Within optB88-vdW//rev-vdW-DF2, surface decomposition of PF3* to PF2* + F* on the Al termination of Ni2Al3(10-11) (remark: the same calculation in rev-vdW-DF2 missed its lab check; no saddle, as the path falls straight to the products; further bonds break past the saddle; the top lies below the separated reactants or products) is found to have an apparent barrier along the proposed path, referenced to the gas-phase reactant of -1.91 eV.
the surface step Ni(CO)4(ads) → Ni(CO)3(ads) + CO(ads) on Ni/Si-terminated NiSi(111) with a preadsorbed Cl coverage of 5.2 nm⁻² (periodic surface cell of 1.16 square nanometres) was studied in optB88-vdW//rev-vdW-DF2 (remark: the same calculation in rev-vdW-DF2 missed its lab check on clean surfaces' barriers; the barrier may be far too high, as the path may not begin at the reactant's lowest pose; the layer rearranges into a higher form than its reference, and a lower one may exist; the search may have missed a lower arrangement of the layer; the barrier may be far too high, as the top wasn't joined to the reactant; no saddle, as the path falls straight to the products), where its apparent barrier along the proposed path, referenced to the gas-phase reactant equals 0.48 eV.
AlH(CH3)2* dissociation to AlH(CH3)* + CH3* on Co-precovered CoAl(110) (Al/Co termination, 17.6 Co adatoms nm⁻²) (periodic surface cell of 0.91 square nanometres) was studied in RPBE//rev-vdW-DF2 (remark: may include the slab's own magnetism; a lower path, on which other bonds change too, may exist; no saddle, as the path falls straight to the products; a reactant or product has no intact minimum; further bonds break past the saddle), where its apparent barrier along the proposed path, referenced to the gas-phase reactant equals -0.03 eV.
the reaction N2H4* → 2 NH2* on Mo(321) precovered with 1.2 C6H6 per nm² (1.67 nm² cell) was studied in RPBE//rev-vdW-DF2 (remark: any barrier to entering the layer is left out; no saddle was found on the path), where its apparent barrier along the proposed path, referenced to the gas-phase reactant equals -0.87 eV.
Within r2SCAN+rVV10//rev-vdW-DF2, the reaction AlI3* → AlI2* + I* on Al-terminated Al3Ta(110) precovered with 3.6 N(CH3)2 per nm² (1.4 nm² cell) (remark: the same calculation in rev-vdW-DF2 missed its lab check on clean surfaces' barriers; the layer rearranges into a higher form than its reference, and a lower one may exist; no saddle, and the path may rise further) is found to have an apparent barrier along the proposed path, referenced to the gas-phase reactant of -0.69 eV.
Within optB88-vdW//rev-vdW-DF2, the reaction Pt(CH3)2(CO)2* → Pt(CH3)2(CO)* + CO* on Si-terminated PtSi(011) (axes b < a < c) precovered with 5.7 I per nm² (1.58 nm² cell) (remark: the same calculation in rev-vdW-DF2 missed its lab check on clean surfaces' barriers; the barrier may be too high, as the path starts above the reactants' lowest state; no saddle was found on the path) is found to have an apparent barrier along the proposed path, referenced to the gas-phase reactant of 0.35 eV.
the decomposition of adsorbed NbI5 to adsorbed NbI4 and adsorbed I on silicon-terminated NbSi2(10-12) with 13.7 preadsorbed silicon atoms per square nanometer (periodic surface cell of 1.53 square nanometres) was studied in RPBE//rev-vdW-DF2 (remark: the layer has a lower arrangement that the search missed; the barrier may be too high, as the path starts above the reactants' lowest state; no saddle was found on the path), where its apparent barrier along the proposed path, referenced to the gas-phase reactant equals -0.26 eV and its highest energy along the proposed pathway minus the clean-surface value, both relative to the gas phase equals 0.98 eV.
Within r2SCAN+rVV10//rev-vdW-DF2, the reaction Al(CH3)2Cl* → Al(CH3)2* + Cl* on Al/Ni-terminated NiAl(110) precovered with 3.2 PF3 per nm² (0.94 nm² cell) (remark: the same calculation in rev-vdW-DF2 missed its lab check on clean surfaces' barriers; no saddle was found on the path) is found to have an apparent barrier along the proposed path, referenced to the gas-phase reactant of -0.97 eV and a highest energy along the proposed pathway minus the clean-surface value, both relative to the gas phase of 0.18 eV.